First-principles data

Cl in place of one Ir atom 3.5 Å below the Si-terminated IrSi(011) surface, axes b < a < c, Cl relaxes off the site | r²SCAN+rVV10 on rescaled rev-vdW-DF2 geometries (remark: the same calculation in rev-vdW-DF2 missed its lab check on pure metals; a whole plane shifted sideways, so it may depend on the slab's size) | reaction energy for substituting Cl for Ir, consuming HCl(g) and yielding ½ H2(g) and Ir(s) 3.92 eV
bare W(110), HfCl4 adsorbed on a full inhibitor layer of diethyl disulfide (bound by Et2S2 → 2 C2H5S*; 2.7 per nm²), 1.48 nm² cell, gas at 10 Pa | transition-state theory on optB88-vdW//r²SCAN+rVV10 (remark: not checked against measurements; with estimated vibrations) | lg θeq for molecular adsorption at 250 °C, with no reactions considered -7.5
amorphous InGaZnO4 of low density (5.24 g/cm³), O atom (bonded to 1 In and 2 Ga at 1.82 to 2.05 Å), defect-free, quenched sample 5 | HSE06 on r²SCAN geometries (remark: such values missed their lab check; a learned potential made the glass) | ¹⁷O QCC (C_Q) 5.27 MHz
isolated neutral Li–N diatomic system, lowest electronic state found, relative to the separate atoms | scalar-relativistic Hartree-Fock (remark: not checked against measurements) | E_int at R = 1.2 Å 3.699 eV | E_int at R = 1.3 Å 2.076 eV | E_int at R = 1.4 Å 1.093 eV | E_int at R = 1.5 Å 0.539 eV
m-HfO2, S_O-V_O, in the lowest form on its migration path | hybrid DFT (HSE06) (remark: a rival form or path lies close; not checked against measurements) | defect relaxation volume for q = 0 2.4 Å³
amorphous HfO2 between W(110) electrodes, model's 20 Hf atoms bonded to six O in the amorphous HfO2 in a stack | PBEsol on r²SCAN geometries (remark: atoms' shifts narrowly missed their lab check; one small model of the interface; the stack has a lower, rebuilt form; the shift's zero is unsure by a few tenths of an eV; the frozen core made Hf's shifts 21% too large in test molecules) | average Hf 4f binding energy shift without final-state screening, with zero at the mean line in amorphous HfO2 at a distance of 3 to 5.5 Å from the metal -0.10 eV | lowest initial-state Hf 4f chemical shift referenced to the mean peak position in amorphous HfO2 between 3 and 5.5 Å from the metal -0.66 eV | max. initial-state Hf 4f BE shift vs. the mean BE in a-HfO2, 3–5.5 Å from the metal 0.59 eV
clean Si(001) 2×1, reaction H2S(g) → SH* + H* (dissociative adsorption) at the two atoms of one dimer (bare Si and bare Si), 2.36 nm² cell | r²SCAN+rVV10 (remark: not checked against measurements) | reactant adsorption energy (negative if bound) -1.01 eV | E_rxn (product vs. separated reactants) -2.66 eV
wurtzite GaN with Zn on 16.7% of the cation sites and Si on 16.7% of the cation sites, (0001) film at +2% biaxial strain, one quasi-random Ga32Zn8Si8N48 cell | r²SCAN+rVV10 (remark: not checked against measurements) | stiffened longitudinal acoustic velocity along c 8.09 km/s
amorphous In2O3, O atom (bonded to 4 In; 2.91 Å from the defect) at an O vacancy (charge 0; the missing O was bonded to 3 In; nearest metals In at 1.5 Å, In at 2.0 Å, In at 2.3 Å, In at 3.4 Å and In at 3.6 Å) | DFT (r2SCAN) (remark: such values missed their lab check; a learned potential made the glass; it may ionize in a larger cell) | ¹⁷O QCC (C_Q) 4.45 MHz | electric field gradient asymmetry parameter 0.76
C2H5 surface species on tetragonal MoSi2(110) with Mo and Si in the outermost layer | rev-vdW-DF2 | shortest C–Si bond length between adsorbate and surface 1.94 Å | longest C-H bond length in the adsorbate 1.13 Å | C–C bond length in the adsorbate 1.53 Å
loss of a C atom from CCHCHCC* to the Mo(111) surface, leaving CHCHCC* + C* | rev-vdW-DF2 (remark: not checked against measurements) | reaction energy with each species adsorbed separately 0.14 eV
In-Ga-Zn oxide (amorphous, 2:1:2 metal atomic ratio), Zn atom (bonded to 4 O; to 5 O without the defect; 2.44 Å from the defect) at an O vacancy (charge +2; the missing O was bonded to 2 In, 1 Ga and 1 Zn; nearest metals Ga at 2.1 Å, Zn at 2.4 Å, In at 2.4 Å, In at 2.6 Å and Ga at 3.2 Å) | HSE06 on r²SCAN geometries (remark: such values missed their lab check; a learned potential made the glass) | ⁶⁷Zn quadrupolar coupling constant C_Q 18.3 MHz
gaseous MoF5Cl, name: chloropentafluoromolybdenum | binary-encounter-Bethe (BEB) theory on Hartree-Fock orbitals with an ωB97M-V threshold (remark: not checked against measurements; Hartree-Fock's electronic state may differ from DFT's) | total EI cross section (200 eV) 9.43 Å² | total EI cross section (500 eV) 6.22 Å² | total EI cross section (1000 eV) 3.96 Å²
SiCl3OH adsorbed on Si-terminated Mo5Si3(110) | rev-vdW-DF2 | vibrational zero-point energy change accompanying adsorption 0.01 eV | net adsorbate charge (Bader partitioning of the electron density) -0.11 e | Δφ on adsorption at 1.01 nm² per adsorbate 0.42 eV | largest harmonic frequency of the adsorbed species 3353 1/cm
electron-induced loss of a singly charged bromine cation from gas-phase CH2Br leaving neutral CH2 and 2 free electrons | r²SCAN-D4//ωB97X-D3(BJ) (remark: not checked against measurements) | 0 K thermochemical threshold energy 15.21 eV
CH3-functionalized a-SiO2 with 4.1 Si-CH3 sites per nm², F atom (bonded to Si of the surface) of reacted atomic F (bonded to the surface, from which CH3 came loose), coverage 0.69 per nm² | r²SCAN ΔSCF on r²SCAN+rVV10 geometries (remark: not checked against measurements; one small patch, and a learned potential made the glass; other products may be lower) | F 1s binding energy shift relative to F bonded to H in gas-phase HF -2.40 eV | initial-state contribution to the fluorine 1s chemical shift from fluorine bonded to hydrogen in HF vapour -0.17 eV | final-state effect on the F 1s core-electron binding energy shift from F bonded to H in gaseous HF -2.23 eV
gas-phase reaction Ta(NEt)(NH2)3 → Ta(NEt)(NH2)2 + NH2 | ωB97M(2)//PBE0-D3(BJ) (remark: not checked against measurements) | BDE at 298 K 430.0 kJ mol⁻¹
slab of hexagonal wurtzite Al0.67Sc0.33N(0001) in contact on both sides with the (0001) surface of short-circuited ruthenium electrodes, 8 cation planes thick, ordered alloy with zigzag chains of the rarer cation, hcp Ru strained to fit the film, abrupt single-domain model | PBEsol on r²SCAN+rVV10 geometries (remark: the same calculation in HSE06 missed its lab check) | electron barrier height for polarization directed away from the interface 1.16 eV | Schottky barrier for electrons ΦBn (P toward the contact) 1.46 eV | p-type Schottky barrier with polarisation pointing away from the interface 1.70 eV | φBp at the interface where P points from the film into the electrode 1.39 eV
ionization equilibrium [Cr(HO2)2(H2O)4]⁺ ⇌ H⁺ + [Cr(HO2)2(OH)(H2O)3] in aqueous media, ligand, in any protonation state: peroxide | ωB97M-V/SMD//B3LYP-D4 with no outer waters and a literature proton hydration energy (remark: this method missed its lab check; the method's mean absolute error on like measurements is 4.1 log units) | ionisation constant pKa at 25 °C 3.2 | standard Gibbs free energy of reaction at 25 °C 18.5 kJ mol⁻¹
1,3-dimethylimidazol-2-ylidene adsorbed on β-Si3N4(0001) with 6.0 F and 6.0 NH per nm², coverage 0.67 per nm², intact | r²SCAN+rVV10 | energy cost of deforming the surface to its adsorbed geometry 0.08 eV | adsorbate strain energy (distortion/interaction analysis) 0.03 eV | E_int between the deformed adsorbate and surface -0.73 eV | nonlocal correlation contribution to the adsorption energy (dispersion) -0.32 eV
hexagonal close-packed Zr, r2SCAN structure | r²SCAN with spin–orbit coupling + Boltzmann transport with a constant mean free path (remark: the same calculation in r2SCAN missed its lab check) | ordinary RH at 295 K (H ∥ a, low-field limit, negative if electron-like) -2.88 ×10⁻¹⁰ m³/C | low-field ordinary Hall coefficient RH at 295 K for B ∥ c 1.00 ×10⁻¹⁰ m³/C | directional mean of the ordinary Hall coefficient for ωcτ ≪ 1 at 295 K (RH < 0 for electrons) -1.59 ×10⁻¹⁰ m³/C
clean NiSi(010) surface (indexed in Pnma with b as the shortest axis), surface Si atom (bonded to 4 Ni and Si, and to O of the adsorbate; level with the adsorbate-free surface's top heavy atom) beside intact adsorbed MeOH, coverage 0.89 per nm² | r²SCAN on r²SCAN+rVV10 geometries (remark: the thin slab distorts; the surface is metastable, as it has a lower form) | atoms-in-molecules (AIM) charge on Si in the ground state 0.75 e | Bader charge of Si with the core hole (hole charge included) 0.04 e
3-atom Ti cluster on bare β-Mo2N(001), lowest form found, unreacted with the surface | RPBE (remark: the same calculation in r2SCAN+rVV10 missed its lab check) | energy gain per atom on clustering of isolated adatoms (positive if clustering is favorable) 0.47 eV | E_form per atom (vs. bulk metal) 0.50 eV | cohesive energy per atom of the adsorbed cluster, including its bonding to the surface, vs. free atoms (positive = bound) 4.31 eV
clean (100)-oriented TiN surface, C atom (in C2H6N; bonded to 3 H and N; one of 2 alike) of the adsorbed product of the step SiMe2(NMe2)2 → SiMe2(NMe2)* + NMe2*, coverage 0.86 per nm² | r²SCAN ΔSCF on r²SCAN+rVV10 geometries (remark: its lab check passed, but had no case like this; the product may have lower forms; the hole is probably overscreened in this small cell) | C 1s binding energy (referenced to the Fermi level, calibrated to one measured line) 286.15 eV
periodic (100) heterostructure of rutile-structured TiO2 and SnO2, 1 and 1 cation planes in turn, stress-free, space group Cmm2, the ideal rutile cell's axes | DFT (PBEsol) (remark: not checked against measurements) | unit-cell edge length a 4.696 Å | b 4.696 Å | lattice parameter c 3.077 Å | Vf.u. 33.93 Å³ | maximum deviation from 90° of the angles between lattice vectors 0.5 °
gaseous Sc(mmp)3, mmp: 1-methoxy-2-methyl-2-propoxo | PBE0-D3(BJ) | d_min(Sc-O), central atom to ligand 1.963 Å | upper end of the range of central Sc to ligand O distances 2.392 Å | IAO atomic charge at the Sc center 1.38 e | central-atom Sc charge from Bader charge analysis 2.13 e
layered hexagonal (held flat) AlN with Mg on 25% of the cation sites and Ta on 12.5% of the cation sites, clamped to the wurtzite phase's (0001) plane at 0% biaxial strain, one quasi-random Al30Mg12Ta6N48 cell | DFT (r2SCAN) (remark: not checked against measurements) | ΔE vs. wurtzite film 235.0 meV per formula unit
a 6-atom Rh cluster on bare WC(0001), ending in W, lowest heaped or upright form | r²SCAN+rVV10 | shortest Rh-Rh distance in the cluster 2.44 Å | d_min(W_surf) 2.50 Å | qB(cluster) -2.54 e | net Hirshfeld spin moment of the cluster 0.0 Bohr magnetons | cluster/support interaction energy with the isolated cluster kept at its adsorbed geometry (positive for attraction) 20.44 eV
breaking of the germanium-germanium bond in GeH(GeH3)F-GeH3 (a molecular model of germanium) by liquid water, 3 further explicit waters, in pure water, associative path | PBE0-D3(BJ)/SMD//B3LYP-D4 (remark: this method missed its lab check; ωB97M-V's barriers for Ge and SiGe are far above those from measured etch rates) | maximum Gibbs energy rise from the reactants or any minimum to a later transition state at 25 °C 136.0 kJ mol⁻¹ | decadic logarithm of the Eyring–Polanyi rate per bond in s⁻¹ at 25 °C in neat water -11.0
dissociative attachment of a free electron to an isolated SiN molecule to form Si⁻ and N, parent molecule: silicon mononitride | r²SCAN-D4//ωB97X-D3(BJ) (remark: not checked against measurements) | 0 K thermochemical threshold energy 3.00 eV
the reaction COH* → OH* + C* on Al-terminated Al3Ti(110) | harmonic transition-state theory on optB88-vdW//rev-vdW-DF2 (remark: the same calculation in rev-vdW-DF2 missed its lab check on barriers; a lower minimum than the products' lies just after the saddle) | log10 of the reverse rate coefficient in s⁻¹ per surface site at 300 °C, for unit coverages of the reacting species -2.0
3C-SiC, Br_C center, charge +3, no free-carrier scattering, 1e20 defects/cm³ | r²SCAN + T-matrix and Boltzmann transport (remark: this method missed its lab check on dopants that give free carriers; the defect's scattering is probably a little low; may not be converged in the phonon mesh) | phonon thermal conductivity at room temperature with defect-induced force-constant changes but no mass difference 302 W/(m K)